Bi1 In1 (P4/nmm, tetragonal)
functional: HSE06+D3(BJ)
remark: doubtful
average band velocity magnitude at E$_F$: 7.756 10⁵ m/s

D03 Mn$_3$Ga
functional: DFT (r2SCAN)
remark: not the ground state
average band velocity magnitude at E$_F$: 3.535 10⁵ m/s

Ag1 Ca2 Cd1 (P4/mmm, tetragonal)
functional: MS0
remark: doubtful
average band velocity magnitude at E$_F$: 5.700 10⁵ m/s

L21 ZrAu$_2$In
functional: DFT (r2SCAN)
remark: doubtful
average band velocity magnitude at E$_F$: 7.390 10⁵ m/s

Al1 Ba2 Ga1 (R3m, rhombohedral), +3% (0001) biaxial strain
functional: DFT (LDA)
remark: doubtful
average band velocity magnitude at E$_F$: 2.313 10⁵ m/s

Au1 Ti1 Zr2 (P4/mmm, tetragonal), +0.8% (100) biaxial strain
functional: DFT (r2SCAN)
remark: doubtful
average band velocity magnitude at E$_F$: 2.543 10⁵ m/s

Au2 Sb1 Te1 (P$\bar{6}$m2, hexagonal), in the unit cell of Cu$_2$SbTe
functional: LDA (VWN)
remark: doubtful
average band velocity magnitude at E$_F$: 10.72 10⁵ m/s

Au3 Ge1 (Pm$\bar{3}$m, cubic)
functional: DFT (PBEsol)
remark: doubtful
average band velocity magnitude at E$_F$: 9.260 10⁵ m/s

Hf2CdC (R-3m)
functional: DFT (PBEsol)
remark: doubtful
average band velocity magnitude at E$_F$: 4.171 10⁵ m/s

Ge1 In1 (Fd$\bar{3}$m, cubic)
functional: TM
remark: doubtful
average band velocity magnitude at E$_F$: 10.53 10⁵ m/s

PtGa (P63/mmc)
functional: TPSS
remark: doubtful
average band velocity magnitude at E$_F$: 10.34 10⁵ m/s

Ti (P6/mmm, hexagonal), under uniaxial strain of +2.4% in the [1$\bar{1}$00] direction
functional: AM05
average band velocity magnitude at E$_F$: 2.041 10⁵ m/s

Au1 In1 Sb2 (Cmmm, orthorhombic)
functional: DFT (r2SCAN)
remark: doubtful
average band velocity magnitude at E$_F$: 6.861 10⁵ m/s

Au1 In1 Sn2 (P4/mmm, tetragonal)
functional: TPSS
remark: doubtful
average band velocity magnitude at E$_F$: 11.44 10⁵ m/s

BaSrPtZn (R3m)
functional: DFT (PBEsol)
remark: doubtful
average band velocity magnitude at E$_F$: 3.077 10⁵ m/s

Ca1 La1 Ni1 (I4mm, tetragonal)
functional: hybrid DFT (HSE06)
remark: doubtful
average band velocity magnitude at E$_F$: 3.496 10⁵ m/s

Ga1 Nb1 (Cmcm, orthorhombic), -1.5% biaxial (010) strain at constant perpendicular cell length
functional: DFT (PBEsol)
average band velocity magnitude at E$_F$: 4.678 10⁵ m/s
strain energy per atom: 9.577 meV atom⁻¹
average in-plane stress (tensile positive): -6.559 GPa

Ba3 La1 (Pmm2, orthorhombic), in the unit cell of Ba$_3$Sr
functional: DFT (r2SCAN)
remark: doubtful
average band velocity magnitude at E$_F$: 1.796 10⁵ m/s

Au1 In1 Ni1 Pd1 (Pmmm, orthorhombic), -2% (001) biaxial strain
functional: AM05
remark: doubtful
average band velocity magnitude at E$_F$: 4.216 10⁵ m/s

Ag1 Cu1 Pt1 (I4mm, tetragonal)
functional: DFT (PBEsol)
remark: doubtful
average band velocity magnitude at E$_F$: 7.906 10⁵ m/s

HfTiRu2 (Fm-3m), +2.4% biaxial strain in the (001) plane, other dimensions held
functional: DFT (r2SCAN)
remark: doubtful
average band velocity magnitude at E$_F$: 4.671 10⁵ m/s

AgInSe2 (P3m1)
functional: OFR2
remark: doubtful
average band velocity magnitude at E$_F$: 2.576 10⁵ m/s

Ag1 Pd2 Zn1 (P4/mmm, tetragonal), in the unit cell of Au$_2$AgZn
functional: r2SCAN+D3(BJ)-ATM
remark: doubtful
average band velocity magnitude at E$_F$: 10.13 10⁵ m/s

Al1 Au1 Pt2 (P4/mmm, tetragonal)
functional: optB88-vdW
remark: doubtful
average band velocity magnitude at E$_F$: 4.600 10⁵ m/s

Hf1 In1 Mg1 Pd1 (F$\bar{4}$3m, cubic)
functional: hybrid DFT (HSE06)
remark: doubtful
average band velocity magnitude at E$_F$: 6.866 10⁵ m/s

Au2 In1 Y1 (Fm$\bar{3}$m, cubic), in the unit cell of ZrAu$_2$In
functional: DFT (PBEsol)
remark: doubtful
average band velocity magnitude at E$_F$: 8.452 10⁵ m/s

HfTaSi2 (P4/mmm), on the lattice of HfTaAl2
functional: DFT (r2SCAN)
remark: doubtful
average band velocity magnitude at E$_F$: 5.339 10⁵ m/s

S1 Ti2 (P$\bar{3}$m1, trigonal)
functional: optB88-vdW
remark: doubtful
average band velocity magnitude at E$_F$: 2.160 10⁵ m/s

In1 Si2 Zr1 (P4/mmm, tetragonal), in the unit cell of ZrInAl$_2$
functional: r2SCAN-L
remark: doubtful
average band velocity magnitude at E$_F$: 6.443 10⁵ m/s

NiAs-type ScTe
functional: optB86b-vdW
remark: doubtful
average band velocity magnitude at E$_F$: 2.798 10⁵ m/s

La1 Pd2 Sr1 (P4/mmm, tetragonal)
functional: WC
remark: doubtful
average band velocity magnitude at E$_F$: 4.806 10⁵ m/s

Al1 Au3 (P4/mmm, tetragonal)
functional: optPBE-vdW
remark: doubtful
average band velocity magnitude at E$_F$: 10.48 10⁵ m/s